Calculated properties

| formula | symmetry | case | functional | remark | migration barrier E_m for 3D O diffusion by the vacancy mechanism [eV] |
|---|---|---|---|---|---|
| Hf2O6Ti | Pbcn, no. 60 | ion: O, by: vacancy, directions: 3 | r²SCAN (on a learned potential's structures, which DFT didn't relax again where its forces were small, with any size correction from that potential's own relaxations) | here with no correction for the supercell's size | 0.94 |
| Cu3GdO7Sr2 | Pmmm, no. 47 | - | r²SCAN+U (on a learned potential's structures, which DFT didn't relax again where its forces were small, with any size correction from that potential's own relaxations) | here with no correction for the supercell's size | 1.11 |
| CoMnNd2O6 | P21/c, no. 14 | - | r²SCAN+U (on a learned potential's structures, which DFT didn't relax again where its forces were small, with any size correction from that potential's own relaxations) | here with no correction for the supercell's size | 1.09 |
| O4SrY2 | Pnma, no. 62 | ion: O, by: vacancy, directions: 3 | r²SCAN (on a learned potential's structures, which DFT didn't relax again where its forces were small, with any size correction from that potential's own relaxations) | - | 1.37 |
| ZnWO4 | P2/c | ion: O, by: vacancy, directions: 3 | r²SCAN+U (on a learned potential's structures, which DFT didn't relax again where its forces were small, with any size correction from that potential's own relaxations) | - | 2.09 |
| clinopyroxene GeMgO3 | C2/c, no. 15 | - | r²SCAN (on a learned potential's structures, which DFT didn't relax again where its forces were small, with any size correction from that potential's own relaxations) | here with no correction for the supercell's size | 2.14 |
| cubic O3SrTi | Pm-3m, no. 221 | - | r²SCAN+rVV10 (on a learned potential's structures, which DFT didn't relax again where its forces were small, with any size correction from that potential's own relaxations) | - | 0.58 |
| Gd3YO6 | Ia-3 | ion: O, by: vacancy, directions: 3 | r²SCAN (on a learned potential's structures, which DFT didn't relax again where its forces were small, with any size correction from that potential's own relaxations) | here with no correction for the supercell's size | 0.91 |
| O6Sn2Ti | P42/mnm, no. 136 | - | r²SCAN (on a learned potential's structures, which DFT didn't relax again where its forces were small, with any size correction from that potential's own relaxations) | - | 1.41 |
| Mg3NiO4 | Pm-3m, no. 221 | - | r²SCAN+U (on a learned potential's structures, which DFT didn't relax again where its forces were small, with any size correction from that potential's own relaxations) | - | 2.34 |
| M-O4TaY | C2/c, no. 15 | - | r²SCAN (on a learned potential's structures, which DFT didn't relax again where its forces were small, with any size correction from that potential's own relaxations) | here with no correction for the supercell's size | 0.86 |
| GeNiO6Te | P42nm, no. 102 | ion: O, by: vacancy, directions: 3 | r²SCAN+U (on a learned potential's structures, which DFT didn't relax again where its forces were small, with any size correction from that potential's own relaxations) | - | 1.94 |
| FeLuO4Zn | R3m, no. 160 | ion: O, by: vacancy, directions: 3 | r²SCAN (on a learned potential's structures, which DFT didn't relax again where its forces were small, with any size correction from that potential's own relaxations) | here with no correction for the supercell's size | 2.36 |